Computed values

substrate-free ZrO2 film 6 cation layers thick, cut parallel to the (100) plane of the monoclinic P21/c crystal, 1 O removed per 28 Å² of each surface, with 2 F added in place of each by r²SCAN+rVV10 (remark: not checked against measurements; the k-mesh can miss a band edge) => electron affinity from the bulk CBM, averaged over both surfaces 4.81 eV
isolated MgO(110) slab of 3 cation planes built from the B1 (Fm-3m) phase, before adsorption by HSE06 on r²SCAN+rVV10 geometries (remark: not checked against measurements; the k-mesh can miss a band edge) => electron affinity from the bulk CBM, averaged over both surfaces -1.18 eV
theta-Al2O3 (001) slab model (space group C2/m, 6 cation layers, no substrate), hkl for a 11.8 × 2.9 × 5.6 Å cell, 2×1 in-plane cell, +3 HF per face per 34 Å² by r²SCAN+rVV10 (remark: not checked against measurements; some molecules are loosely bound and turn easily; sensitive to the arrangement of H; the k-mesh can miss a band edge) => electron affinity from the bulk CBM, averaged over both surfaces 2.95 eV
free-standing (110) slab of polar orthorhombic (Pca21) Hf0.5Zr0.5O2 with 12 cation layers, polar axis along c, alternating Hf and Zr planes, clean surfaces by r²SCAN+rVV10 (remark: not checked against measurements; the k-mesh can miss a band edge) => electron affinity from the bulk CBM, averaged over both surfaces 1.58 eV
a free-standing (110) film of 8 cation layers cut from monoclinic (P21/c) HfO2, with 3 HF taken up on each face per 38 Å² cell by r²SCAN+rVV10 (remark: not checked against measurements; sensitive to the arrangement of H; the k-mesh can miss a band edge) => electron affinity from the bulk CBM, averaged over both surfaces 3.46 eV
free-standing β-Ga2O3 (100) slab (C2/m phase) with 6 cation layers, indexed on a 12.2 × 3.0 × 5.8 Å cell, 2×1 cell, with 2 × (O replaced by 2 F) on each face per 35 Å² cell by r²SCAN+rVV10 (remark: not checked against measurements; the k-mesh can miss a band edge) => electron affinity from the bulk CBM, averaged over both surfaces 6.42 eV
6-cation-layer rutile (P42/mnm) SnO2(101) slab in vacuum, 1 O replaced by NH on each surface per 27 Å² cell by one-shot HSE06 on r²SCAN+rVV10 orbitals and geometries (remark: not checked against measurements; sensitive to the arrangement of H; a one-shot gap may be too wide; the k-mesh can miss a band edge) => E_vac − E_CBM averaged over both faces 4.90 eV, computed band gap (counting any surface states) 1.96 eV
unsupported (110) thin film of fluorite-structured CeO2 (Fm-3m) with 8 cation layers, biaxially strained by -2%, no adsorbates by HSE06 on r²SCAN+rVV10 geometries (remark: not checked against measurements; the k-mesh can miss a band edge) => electron affinity from the bulk CBM, averaged over both surfaces 2.48 eV
3-cation-layer rutile (P42/mnm) TiO2(001) slab in vacuum, symmetry-restricted, without adsorbates by one-shot HSE06 on r²SCAN+rVV10 orbitals and geometries (remark: not checked against measurements; one-shot gaps come out too wide in this compound; keeps its phase only while its symmetry is held; the k-mesh can miss a band edge) => E_vac − E_CBM averaged over both faces 2.94 eV, computed band gap (counting any surface states) 3.44 eV
10-cation-layer rutile (P42/mnm) GeO2(100) slab in vacuum, before adsorption by r²SCAN+rVV10 (remark: not checked against measurements; the k-mesh can miss a band edge) => electron affinity from the bulk CBM, averaged over both surfaces 6.17 eV
wurtzite AlN (0001) slab model (space group P63mc, 2 cation layers, no substrate), 2×2 slab, F⁻ on the positive side and H⁺ on the negative side, each at a coverage of 3 per 33 Å² by r²SCAN+rVV10 (remark: not checked against measurements; sensitive to the arrangement of H; the k-mesh can miss a band edge) => electron affinity χ of the positively poled surface, referenced to the bulk conduction band minimum 4.41 eV, Eea relative to the bulk conduction-band edge (negatively polarised face) -0.01 eV